When HfNbFe4 (F-43m) is calculated with r2SCAN, the compression modulus is 163 GPa.

We ran r2SCAN+DMFT on the frontier bands at 600 K, paramagnetic on NaYV2O6 (No. 26) (bands: r2scan, kelvin: 600) and found that its paramagnetic gap from DMFT on the frontier bands is 0.0 eV.

When CaFeGe (P4/nmm) is calculated with r2SCAN, the theoretical density is 4.65 g/cm3, the formation energy with respect to competing phases is 99 meV atom⁻¹, the cohesive energy E_c is 3.95 eV atom⁻¹ and the electronic DOS g(E_F) is 0.02 per eV per atom.

When Cs12GaGe4NbS18 (Cm) is calculated with r2SCAN+rVV10, the modulus of elasticity in shear is 8 GPa and the elastic modulus is 20 GPa.

We ran G0W0 with the Bethe-Salpeter equation (from r2SCAN) on SrB4O7 (No. 92) and found that its G0W0-BSE energy of the first direct exciton is 10.04 eV and its calculated exciton binding energy E_b accounted for in the optical band gap is 1.05 eV.

We ran r2SCAN+U on NiSiO4 (Cmcm) and found that its theoretical density is 4.25 g/cm3, its formation energy with respect to competing phases is 333 meV atom⁻¹ and its electronic DOS g(E_F) is 0.32 per eV per atom.

When Ti2GeO5 (No. 74) is calculated with r2SCAN+U, the E_f is -2.75 eV atom⁻¹.

When the (012) surface of FeSi (P21/c) is calculated with r2SCAN, the electron work function is 4.93 eV.

We ran r2SCAN+rVV10 on Fe2ScSbS5 (No. 4) and found that its atomic volume is 20.3 Å³ per atom.

We ran r2SCAN on Sr2Fe2AsO3 (No. 129) and found that its atomic volume is 15.5 Å³ per atom.

We ran r2SCAN on Ru3Pt3Ga (No. 2) and found that its E_f is -0.24 eV atom⁻¹.

We ran r2SCAN on YCu2Si (P63/mmc) and found that its atomic volume is 16.5 Å³ per atom.

We ran r2SCAN+rVV10 on HgGa2S2 (P-3m1) and found that its theoretical density is 6.46 g/cm3, its formation energy with respect to competing phases is 201 meV atom⁻¹, its cohesive energy E_c is 3.01 eV atom⁻¹ and its electronic DOS g(E_F) is 0.37 per eV per atom.

When TiCrGe (No. 62) is calculated with r2SCAN, the modulus of elasticity in shear is 79 GPa and the elastic modulus is 194 GPa.

We ran r2SCAN on InAlO (No. 74) and found that its magnetic moment is 0.00 μB per atom.

We ran r2SCAN on Zr5B4 (No. 187) and found that its E_f is -0.70 eV atom⁻¹.

We ran r2SCAN on LuIrO4 (No. 12) and found that its E_f is -2.01 eV atom⁻¹.

When BaAgCuGeSe4 (No. 82) is calculated with r2SCAN+rVV10, the atomic volume is 25.1 Å³ per atom.

When HgCd2BeTe4 (No. 143) is calculated with r2SCAN+rVV10, the theoretical density is 6.24 g/cm3, the formation energy with respect to competing phases is 44 meV atom⁻¹ and the cohesive energy E_c is 2.53 eV atom⁻¹.

We ran PBEsol+DMFT at 600 K with a fixed double counting, paramagnetic on Sr2Fe2As3P (Pm) (double counting: fixed, bands: pbesol, kelvin: 600) and found that its paramagnetic DMFT band gap is 0.0 eV, its correlation-induced mass enhancement calculated with DMFT is 1.99, its DMFT electronic specific heat coefficient per formula unit is 20.8 mJ/(mol K²), its largest screened local moment along one axis from paramagnetic DMFT is 0.99 Bohr magnetons and its largest instantaneous local magnetic moment along one axis from DMFT is 2.08 Bohr magnetons.

We ran r2SCAN on the (010) surface plane of Fe3Rh4 (No. 12) and found that its E_surf is 2.15 J m⁻².

When Na3In3Sn5 (No. 215) is calculated with r2SCAN+rVV10, the magnetic moment is 0.00 μB per atom.

When ZrCoRhIn (F-43m) is calculated with r2SCAN, the atomic volume is 16.4 Å³ per atom.

When CaPb2SnTe2Se2 (No. 123) is calculated with r2SCAN+rVV10, the calculated band gap is 0.00 eV.